Calculated properties

optB88-vdW//r2SCAN+rVV10 run on clean W(110) surface, MoOCl4 adsorbed on a full inhibitor layer of butanethiol (bound by BuSH → C4H9* + S* + ½ H2; 2.7 per nm²), lateral cell area: 1.48 nm² (remark: not checked against measurements; the inhibitors move aside, over an unknown barrier) finished: ΔE_ads for the molecularly adsorbed state (negative = stable) = -2.29 eV
G0W0 from r2SCAN + r2SCAN relaxation energies run on cuprite (Cu2O), H interstitial (remark: spin-orbit coupling matters here, and is left out; the carriers probably lie mostly on the host's atoms; not converged with the cell's size; not checked against measurements) finished: (0/+) donor level above the valence band = 0.37 eV
r2SCAN + spin-orbit coupling run on YPtAl in Pnma, r2SCAN cell and atomic positions, with c > a > b finished: (ρ₀λ)_a, constant mean free path = 18.3 ×10⁻¹⁶ Ω m², product of bulk resistivity and electron mean free path for current along b, with constant mean free path = 17.4 ×10⁻¹⁶ Ω m², ρλ along the c axis at constant λ = 36.7 ×10⁻¹⁶ Ω m², resistivity × mean free path (constant MFP, based on direction-averaged conductivity) = 21.5 ×10⁻¹⁶ Ω m²
r2SCAN on r2SCAN+rVV10 geometries run on borophosphosilicate glass with a 3:2:14 molar ratio of boron to phosphorus to silicon (model composition Si28B6P4O75), reaction B-O + HF → B-F + H-O of one molecule with one B-O bond, local environment of one typical 1.36 Å bond: 3 O around the attacked B, 1 B and 1 Si around the departing O, with a 124° bond angle at the latter (remark: barely checked against measurements; the glass is a bond-switching model; probably about 0.2 eV too low, to judge by coupled cluster on molecules; the attacked bond doesn't fully break) finished: reaction barrier measured from the free molecule and the empty glass = 0.95 eV, Ea (from the molecule's lowest state next to the bond) = 1.27 eV
r2SCAN + a Boltzmann size-effect model run on L11 PtCu, J ⟂ [11-20] within the (0001) surface plane, single crystal, Fuchs-Sondheimer-type diffuse surfaces with p = 0 (remark: not checked against measurements; its bulk resistivity comes from a calculation that missed its lab check) finished: thin-film resistivity at 295 K and 5 nm thickness = 4.88 uOhm cm, thin-film resistivity at 295 K and 10 nm thickness = 4.10 uOhm cm, thin-film resistivity at 295 K and 20 nm thickness = 3.62 uOhm cm
binary-encounter-Bethe (BEB) theory on Hartree-Fock orbitals with an ωB97M-V threshold run on gaseous Sn(OMe)4, name: tetramethoxotin (remark: not checked against measurements) finished: total electron ionization (EI) cross-section maximum = 20.3 Å², peak position of the electron-impact ionization cross section = 84 eV
DFT (PBEsol) run on wurtzite Al0.67Sc0.33N with Y on 8.33% of the cation sites, stress-free, one quasi-random Al28Sc16Y4N48 cell, single domain (remark: the same calculation in r2SCAN+rVV10 missed its lab check) finished: d33 piezoelectric coefficient = 37.2 pm/V, d31 piezoelectric coefficient = -13.7 pm/V, d15 piezoelectric coefficient = -3.0 pm/V, effective thin-film piezoelectric constant d33,f, clamped in plane, along c = 16.28 pm/V
r2SCAN ΔSCF on r2SCAN+rVV10 geometries run on clean Ru(0001) surface, surface Ru atom (bonded to 9 Ru, and to O of the adsorbate; level with the adsorbate-free surface's top heavy atom) beside intact adsorbed H2O, coverage 0.99 × 10¹⁴ cm⁻² finished: Ru 3d5/2 core-level binding energy relative to EF (calibrated against one experimental peak) = 279.83 eV, XPS chemical shift of Ru 3d5/2 from the substrate component = -0.17 eV, initial-state contribution to the Ru 3d5/2 core-level shift relative to the substrate peak = -0.12 eV, Ru 3d5/2 core-level shift from the substrate line (final-state part only) = -0.05 eV
r2SCAN ΔSCF run on TiN(001)/a-HfO2/TiN(001) stack with 5.2 extra O atoms per nm², O atom (bonded to 1 Ti at 1.96 Å and 2 Hf at 2.09 to 2.24 Å; 2.3 Å from the defect's centre; 2.1 Å into the amorphous HfO2 from the electrode's outer plane) at an O vacancy (2.1 Å into the amorphous HfO2 from the electrode's outer plane) in a stack (remark: atoms' shifts narrowly missed their lab check; one small model of the interface; the stack has a lower, rebuilt form; the oxide's binding energies are probably too high) finished: O 1s core-level binding energy referenced to EF and calibrated against one experimental peak = 530.57 eV
RPBE run on Ti_4 cluster on the clean ZrN(100) surface, unreacted with the surface (remark: the same calculation in r2SCAN+rVV10 missed its lab check; the program warned about an electronic state; its magnetic state differs between methods) finished: energy of the heaped or upright form less the flat-lying form = 2.01 eV
r2SCAN on r2SCAN+rVV10 geometries run on p(2×2) asymmetric-dimer reconstruction of clean Ge(100), surface Ge atom (bonded to 3 Ge, and to Br of the adsorbate; 0.5 Å below the adsorbate-free surface's top heavy atom) beside reacted HBr (split into Br (on Ge) and H (on Ge)), coverage 0.78 × 10¹⁴ cm⁻² (remark: other products may be lower) finished: Q_Bader of Ge (ground state) = 0.35 e, final-state Bader charge of Ge, including the core-hole charge = 0.06 e
r2SCAN + Landauer transport run on Mg at the Σ9 (114)[1-10] symmetric tilt grain boundary in bcc Mo, taking the place of molybdenum atoms, 2.37 solute atoms per square nanometre (remark: this method missed its lab check on pure metals' clean boundaries; may not be converged) finished: RA_doped − RA_clean = 0.027 fΩ m², RA = 0.917 fΩ m², mean electron reflectance = 53.0 %, ballistic Landauer conductance per unit area = 0.5775 ×10¹⁵ S/m²
HSE06 on r2SCAN+rVV10 geometries run on (Y,Nb)-codoped HfO2 in the non-polar Pbcn phase, with Y on 12.5% and Nb on 12.5% of cation sites, zero pressure, one Hf24Y4Nb4O64 SQS (remark: not checked against measurements) finished: calculated E_gap (counting any defect levels) = 5.17 eV
rev-vdW-DF2 run on atomic S adsorbate on the Cu(110) slab, S coverage 1.8 atoms/nm², lowest-energy site finished: perpendicular height of sulfur measured from the outermost atoms of the clean surface = 1.09 Å, closest sulfur–copper contact distance = 2.38 Å, net Bader charge of S = -0.66 e
HSE06-D3(BJ)//r2SCAN+rVV10 run on AlN(10-10) terminated by Al–NH2 and N–H groups (one per surface Al and N, respectively), reaction NH2* + aniline → NHPh* + NH3 (surface group's replacement), periodic cell with a 0.93 nm² cross section (remark: not checked against measurements; includes a rearrangement after desorption) finished: ΔE_des (gaseous product) = -1.12 eV
HSE06-D3(BJ)//r2SCAN+rVV10 with a CCSD(T) cluster correction run on α-cristobalite SiO2(101) surface with 4.9 single silanols/nm², etch step (*O)3Si(OCH3) + H2O(g) → (*O)2Si(OCH3)(OH) + *OH (H2O breaking the Si-O back bond), periodic slab with a lateral area of 1.63 nm² (remark: not checked against measurements) finished: E_ads = E(surface + reactant) − E(surface) − E(reactant) = -0.67 eV, reaction energy ΔEr (product relative to isolated reactants) = 0.71 eV